Simulation summary

Q: What does HSE give for La2Ir3CoSi4 (P-4m2)?
A: The electronic DOS in a window of about ±0.4 eV centered on the Fermi energy is 0.271 states/eV per atom.

Task: estimate the LDA result for a neutral Ti vacancy defect (VTi) (site 2 of 2) in Ti₃ZnO (No. 63) (cell size N_atoms = 30).
Answer: electronic DOS in a window of about ±0.4 eV centered on the Fermi energy 0.803 states/eV per atom

Task: estimate the GFN1-xTB (tight binding) result for Ti2Se3 (R-3) (remark: doubtful: it relaxed to a cell whose proportions differ from the given one's by over 8%).
Answer: electronic DOS in a window of about ±0.4 eV centered on the Fermi energy 2.769 states/eV per atom, Voigt–Reuss–Hill shear modulus 38.51 GPa, Young's modulus (Voigt–Reuss–Hill average) 94.75 GPa, C11 109.5 GPa, C12 25.87 GPa and C13 41.19 GPa

Task: estimate the GGA-PBEsol result for the neutral N interstitial (Nᵢ) in Fe₆Al₂B (No. 189) (cell size N_atoms = 27).
Answer: electronic DOS in a window of about ±0.4 eV centered on the Fermi energy 0.723 states/eV per atom, spin polarization ratio near the Fermi energy -33.68 %, total spin magnetic moment of the cell 35.62 μB and max. atomic spin moment m_s 2.280 μB

Q: What does HSE give for a neutral Pt vacancy defect (VPt) (site 2 of 3) in Sc₂Pt₈As (No. 123) (cell size N_atoms = 33)?
A: The electronic DOS in a window of about ±0.4 eV centered on the Fermi energy is 0.282 states/eV per atom.

Task: estimate the GGA-PBEsol result for a neutral O vacancy (5-fold site) in Ni3O4 (Cmmm) (28-atom cell) (remark: doubtful).
Answer: electronic DOS in a window of about ±0.4 eV centered on the Fermi energy 0.505 states/eV per atom, total spin magnetic moment of the cell 0.083 μB and max. atomic spin moment m_s 1.254 μB

Task: estimate the GGA-PBEsol result for La₃GaO (No. 12).
Answer: electronic DOS in a window of about ±0.4 eV centered on the Fermi energy 0.912 states/eV per atom

Task: estimate the GGA-PBEsol result for Hf at the Ta position (HfTa) in TiTaMo₂ (No. 123) (1 out of 8).
Answer: electronic DOS in a window of about ±0.4 eV centered on the Fermi energy 1.202 states/eV per atom

Task: estimate the LDA result for TaW2ReSe8 (Pmm2).
Answer: electronic DOS in a window of about ±0.4 eV centered on the Fermi energy 0.396 states/eV per atom and max. atomic spin moment m_s 0.000 μB

Q: What does GGA-PBEsol give for Sb at the Sn position (SbSn) (site 4 of 6) in Sn₆Ge₅Si (No. 156) (1 out of 24)?
A: The electronic DOS in a window of about ±0.4 eV centered on the Fermi energy is 0.219 states/eV per atom.

Task: estimate the LDA result for BaMgAl₂Si (No. 44).
Answer: electronic DOS in a window of about ±0.4 eV centered on the Fermi energy 0.349 states/eV per atom

Task: estimate the GGA-PBEsol result for Pb at the In position (PbIn) in Hf₆FeIn₂ (No. 189) (1 out of 6).
Answer: electronic DOS in a window of about ±0.4 eV centered on the Fermi energy 0.991 states/eV per atom

Q: What does GGA-PBEsol give for La₂Rh₅B₄ (No. 69)?
A: The electronic DOS in a window of about ±0.4 eV centered on the Fermi energy is 0.344 states/eV per atom.

Q: What does r²SCAN give for Cu at the Cr position (CuCr) in CrRhAs (No. 157) (1 out of 9) (remark: not the ground state)?
A: The electronic DOS in a window of about ±0.4 eV centered on the Fermi energy is 0.477 states/eV per atom, the spin polarization ratio near the Fermi energy is 32.76 %, the total spin magnetic moment of the cell is 30.45 μB and the max. atomic spin moment m_s is 3.615 μB.

Task: estimate the r²SCAN result for the neutral H interstitial (Hᵢ) in BaCaZnIn (No. 216) (cell size N_atoms = 32).
Answer: electronic DOS in a window of about ±0.4 eV centered on the Fermi energy 0.650 states/eV per atom

Task: estimate the LDA result for In₂BiSe₄ (No. 74).
Answer: electronic DOS in a window of about ±0.4 eV centered on the Fermi energy 0.252 states/eV per atom